Crystal	Space group	Method	Result
NbTiHf2Ge2	P-4m2, tetragonal	DFT-r2SCAN	ρ 9.941 g/cm3; average nearest-neighbor distance ⟨dNN⟩ 2.733 angstrom; a 3.797 angstrom; unit cell dimension c 7.449 angstrom; Hf-site bond length averaged over the 5 nearest neighbours 2.787 angstrom
SnCdBr6	R-3, rhombohedral	DFT-r2SCAN	ρ 4.901 g/cm3; average nearest-neighbor distance ⟨dNN⟩ 2.660 angstrom; a 6.729 angstrom; unit cell dimension c 18.42 angstrom; Sn-site bond length averaged over the 6 nearest neighbours 2.640 angstrom
Al2Ga3InSb6	Pmm2, orthorhombic	DFT-r2SCAN	ρ 5.095 g/cm3; average nearest-neighbor distance ⟨dNN⟩ 2.678 angstrom; a 4.400 angstrom; b-axis lattice constant 13.21 angstrom; unit cell dimension c 6.217 angstrom; Sb-site bond length averaged over the 4 nearest neighbours 2.695 angstrom
ordered Mg0.25Cd0.75S0.5Te0.5	Fmm2, orthorhombic	DFT-r2SCAN	ρ 4.804 g/cm3; average nearest-neighbor distance ⟨dNN⟩ 2.596 angstrom; a 8.751 angstrom; b-axis lattice constant 8.770 angstrom; unit cell dimension c 12.27 angstrom; average distance d_avg from Te to the 4 nearest atoms 2.790 angstrom
ZnCu2GeSe2Te2	Fmm2, orthorhombic	DFT-r2SCAN	ρ 5.760 g/cm3; average nearest-neighbor distance ⟨dNN⟩ 2.464 angstrom; a 8.175 angstrom; b-axis lattice constant 8.273 angstrom; unit cell dimension c 11.56 angstrom; Zn-site bond length averaged over the 4 nearest neighbours 2.577 angstrom
ordered Rb0.5Cs0.5ScS2	P-6m2, hexagonal	DFT-r2SCAN	ρ 3.611 g/cm3; average nearest-neighbor distance ⟨dNN⟩ 2.807 angstrom; a 3.863 angstrom; unit cell dimension c 15.53 angstrom; Cs-site bond length averaged over the 6 nearest neighbours 3.423 angstrom
Al2PdNi3Mg2	I4mm, tetragonal	DFT-r2SCAN	ρ 5.989 g/cm3; average nearest-neighbor distance ⟨dNN⟩ 2.524 angstrom; a 4.114 angstrom; unit cell dimension c 12.62 angstrom; average distance d_avg from Ni to the 13 nearest atoms 2.701 angstrom; average distance d_avg from Pd to the 13 nearest atoms 2.736 angstrom
In4MgAgLa	P4/mmm, tetragonal	DFT-r2SCAN	ρ 6.823 g/cm3; average nearest-neighbor distance ⟨dNN⟩ 2.998 angstrom; a 4.865 angstrom; unit cell dimension c 7.509 angstrom; average distance d_avg from In to the 11 nearest atoms 3.251 angstrom; average distance d_avg from Mg to the 11 nearest atoms 3.326 angstrom